{"compound": "Zn5STe4", "space_group": "Cm", "system": "Sb substituting for Zn (next to 4 Te), 1 in 25", "method": "DD-RSH-CAM", "calculated widest gap in the density of states around EF [eV]": 1.314, "calculated ε(lowest unoccupied) − ε(highest occupied) [eV]": 1.314, "net spin magnetization integrated over the cell [μB]": 1, "largest local magnetic moment (spin contribution) [μB]": 0.460}